HSE run on tetragonal intermetallic NbMoNi2Al4 in P-4m2, #115, neutral missing Al atom (next to 4 Al, 4 Nb and 4 Ni), 32-atom cell, from the pure elements (remark: doubtful: it includes the strain energy of another functional's geometry) finished: E_f = 2.1 eV
GGA-PBEsol run on monoclinic ordered Mg0.2Zn0.8 in C2/m, #12, neutral missing Zn atom, 30-atom cell, Zn-rich (remark: doubtful) finished: E_f = 0.5 eV
PET-OMat-S (machine-learned potential) run on W2Ir9Pd in P4/mmm, neutral Ir-on-W antisite, 48-atom cell, from the pure elements finished: E_f = 1.7 eV
r²SCAN run on rhombohedral intermetallic Ti3Co4Cu in R-3m, #166, neutral Cu antisite on the Ti site (8-fold site), 32-atom cell, from the pure elements finished: E_f = 1.0 eV
SG4 run on Y3Ni8Ga in Cm, neutral Y vacancy (next to 3 Ga, 12 Ni and 1 Y), 36-atom cell, from the pure elements (remark: doubtful: it includes the strain energy of another functional's geometry) finished: E_f = 2.2 eV
LDA run on Y6Sb5Se in C2/m, neutral N interstitial, 36-atom cell, from the pure elements (remark: doubtful: it includes the strain energy of another functional's geometry) finished: E_f = -0.4 eV
HSE run on monoclinic KH3Cu2P2O8F2 in C2/m, #12, neutral missing O atom (site 3 of 3), 36-atom cell, from the pure elements (remark: doubtful: it includes the strain energy of another functional's geometry) finished: E_f = 4.0 eV
r²SCAN run on monoclinic intermetallic RhAu2Bi4 in C2/m, #12, neutral missing Au atom (next to 6 Bi and 2 Rh), 28-atom cell, from the pure elements finished: E_f = 0.5 eV
MACE-MPA-0 (machine-learned potential) run on tetragonal ordered In0.75Ga0.25P0.5As0.5 in P-4m2, #115, neutral Ga antisite on the As site (site 3 of 3), 32-atom cell, from the pure elements finished: E_f = 1.1 eV
PET-OMat-S (machine-learned potential) run on La2PdCu3Ge4 in P-4m2, neutral Pd-on-Cu antisite (5-fold site), 30-atom cell, from the pure elements finished: E_f = -0.8 eV
r²SCAN run on tetragonal intermetallic Zr2PdAu in P4/mmm, #123, neutral Au antisite on the Pd site, 32-atom cell, from the pure elements finished: E_f = 0.2 eV
WC run on trigonal barium ruthenium zinc oxide (Ba3Ru2ZnO9) in P-3m1, #164, neutral missing Ru atom, 30-atom cell, from the pure elements (remark: doubtful: it includes the strain energy of another functional's geometry) finished: E_f = 6.3 eV
PET-OMAD-S (machine-learned potential) run on tetragonal pentatitanium trisilicide in I4/mcm, #140, neutral B interstitial, 32-atom cell, Si-rich finished: E_f = 0.4 eV
PET-MAD-S 1.6 (machine-learned potential) run on tetragonal Tl2HgSiSe4 in I-42m, #121, neutral H interstitial, 32-atom cell, from the pure elements finished: E_f = 0.6 eV
r²SCAN run on tetragonal francium manganese chloride (Fr2MnCl4) in I4/mmm, #139, neutral missing Cl atom (next to 1 Mn), 28-atom cell, from the pure elements finished: E_f = 4.5 eV
GGA-PBEsol run on tetragonal ordered Zr0.75Ti0.25N in I4/mmm, #139, neutral missing Zr atom (site 1 of 2), 32-atom cell, from the pure elements finished: E_f = 3.8 eV